We ran PBEsol on neutral antisite Mo on the Zr sublattice in rhombohedral Li2ZrMoO6 in No. 146 (40-atom supercell, referenced to the pure elements) (remark: doubtful: it includes the strain energy of another functional's geometry) and found that its E_f is 4.68 eV.
We ran PBE on a (11-20) slab of CaAl2Si2 (thickness ~8 Å, Mg replacing the outermost Ca atoms) and found that its electron affinity χ is 4.18 eV.
We ran PBE on a neutral W vacancy defect in orthorhombic TiWAs2 in No. 44 (in-plane biaxial strain of +1%, (010)-oriented ({100} in the tetragonal setting), supercell size 36 atoms, elemental reference states) (remark: doubtful: it includes the strain energy of another functional's geometry) and found that its E_f is 1.12 eV.
When a (0001) slab of lithium (thickness ~10 Å, Sc replacing the outermost Li atoms) is calculated with PBE, the workfunction is 3.85 eV.
We ran rVV10 on orthorhombic SnGeSe2 in No. 26 and found that its enthalpy of formation is -0.36 eV per atom.
We ran HSEsol on a neutral P vacancy defect in a sheet of iron phosphorus trisulfide (simulation box of 30 atoms) and found that its calculated largest gap near E_F is 1.061 eV, its calculated HOMO-LUMO gap is 1.061 eV, its total spin magnetic moment of the cell is 3 μB and its largest single-site spin moment (m_max) is 0.583 μB.
We ran HSE06 on the (110) surface of ScInN2 in P4/mmm (9.2 Å film) and found that its calculated bandgap energy is 0.80 eV.
We ran PBE+D3(BJ) on an ultrathin sheet of 4H-tin disulfide in No. 186 (N = 3 layers) and found that its electron effective mass m* is 0.36 m0.
We ran PBEsol on a neutral Mg vacancy in MgZn2O3 in P63mc (48-atom cell) (remark: doubtful: the moment doesn't fit the electron count, so bands are partly filled on this k-mesh) and found that its total spin magnetic moment of the cell is 1.52 μB and its largest single-site spin moment (m_max) is 0.322 μB.
When a neutral Hf vacancy in HfTiO4 in P21212 (24-atom cell, from the pure elements) is calculated with PBE (remark: doubtful: it includes the strain energy of another functional's geometry), the E_f is 16.24 eV.
When the rock-salt nickel oxide (001) surface (4.1 Å thick film) is calculated with PBEsol (remark: not the ground state), the workfunction is 4.50 eV. In the lab, NiO (NaCl type, Fm-3m) shows a work function of 5.55 eV.
We ran PET-OMat-S (machine-learned potential) on the tetragonal ZrOSe (100) surface in No. 129 (5.5 Å thick film) and found that its specific surface energy is 0.88 J/m².
We ran rSCAN on a neutral O vacancy defect (next to 2 Si and 1 Sn) in orthorhombic SnSi3O8 in No. 65 (24-atom supercell, referenced to the pure elements) (remark: doubtful: it includes the strain energy of another functional's geometry) and found that its E_f is 5.21 eV.
When neutral antisite Sb on the Al sublattice in trigonal Ga2AlP2Sb in No. 156 (24-atom supercell, referenced to the pure elements) is calculated with PBEsol (remark: doubtful), the E_f is 2.45 eV.
When the rhombohedral GeBi2S2Te2 (10-11) surface in No. 166 (10.6 Å thick film) is calculated with PBE, the electron affinity χ is 4.65 eV.
When the rhombohedral Al5AsSb4 (11-20) surface in No. 160 (4.3 Å thick film) is calculated with PBEsol, the average distance from each atom to its closest neighbor is 2.560 Å, the extent of the slab's atomic coordinates along the surface normal is 2.846 Å and the closest atom–atom distance is 2.406 Å.
We ran PBE+D3(BJ) on neutral antisite Ga on the In sublattice in trigonal In3AlGa2N6 in No. 157 (36-atom supercell, referenced to the pure elements) (remark: doubtful: it includes the strain energy of another functional's geometry) and found that its E_f is -1.56 eV.
We ran PBE on HfZr3O8 in Amm2 and found that its length of lattice vector a is 3.615 Å, its length of lattice vector b is 7.227 Å and its length of lattice vector c is 10.54 Å.
When an ultrathin sheet of trigonal platinum disulfide in No. 164 (N = 4 layers) is calculated with HSE03, the electron affinity χ is 4.91 eV.
When an ultrathin sheet of rhombohedral TaSTe in No. 160 (N = 2 layers) is calculated with revPBE, the D(E) averaged from about 0.2 eV below to about 0.2 eV above E_F is 0.986 states/eV per atom.
When an ultrathin sheet of 1T-Nb2CS2 in No. 164 (N = 2 layers) is calculated with PBE+rVV10L, the D(E) averaged from about 0.2 eV below to about 0.2 eV above E_F is 0.281 states/eV per atom.
When the diamond cubic tin (111) surface (11.3 Å thick hydrogen-passivated film) is calculated with r²SCAN, the excess energy per unit surface area vs. the bulk and free H2 molecules is 0.407 J/m².
When a substitutional C impurity at the N site in hexagonal HfMoN2 in No. 187 (1 out of 18) is calculated with PBEsol, the substitution energy E_sub is 1.13 eV.
We ran r²SCAN on Ni6PSn2 in P-62m (remark: doubtful: it includes the strain energy of another functional's geometry) and found that its enthalpy of formation is -0.26 eV per atom.
When Fe2CoNiB4 in Pm is calculated with MS2 (remark: doubtful: it includes the strain energy of another functional's geometry), the enthalpy of formation is -0.25 eV per atom.
When Sn substituting for In (site 2 of 2) in In in P63/mmc (2.78% Sn) is calculated with PBE, the length of lattice vector a is 3.393 Å, the length of lattice vector c is 11.06 Å, the mean dopant-site bond length (CN = 12) is 3.385 Å and the change in cell volume per atom is 0.035 %.
When a neutral In vacancy in InN in F-43m (32-atom cell, In-rich) is calculated with MACE-MPA-0 (machine-learned potential), the E_f is 4.57 eV.
When monoclinic Na4PdPtAs4 in No. 12 is calculated with PBE, the mean atomic volume is 23.3 A^3/atom.
We ran PBE+D3(BJ) on Sn substituting for In in InP in I-4m2 (under -0.5% of biaxial strain in the (001) plane, 1 in 16) (remark: doubtful: it includes the strain energy of another functional's geometry) and found that its substitution energy E_sub is 0.85 eV.
We ran PBEsol on a substitutional In impurity at the Al site in rhombohedral GaAlP2 in No. 160 (1 out of 7) and found that its substitution energy E_sub is 0.51 eV.
When a substitutional Sb impurity at the Te site in trigonal BaCd2CTe in No. 156 (1 out of 6) is calculated with PBE, the substitution energy E_sub is 1.25 eV.
We ran PBE on the trigonal AgSbSeTe (11-20) surface in No. 156 (8.5 Å thick film) and found that its calculated bandgap energy is 0.86 eV.